With r2SCAN, we obtain for Na3RuO4 (space group C2/m) a mean on site force constant (Na) of 74 N/m, a mean on site force constant (Ru) of 561 N/m and a mean on site force constant (O) of 189 N/m.

Calculations on free holes in AuGe2S2 (space group C2/m) with HSE06+SOC yield a Seebeck coefficient at 900 K (doping 1e+18 per cm³) of 23 μV/K, a Seebeck coefficient at 900 K (doping 1e+19 per cm³) of 23 μV/K, a Seebeck coefficient at 900 K (doping 1e+20 per cm³) of 23 μV/K and a Seebeck coefficient at 900 K (doping 1e+21 per cm³) of 19 μV/K.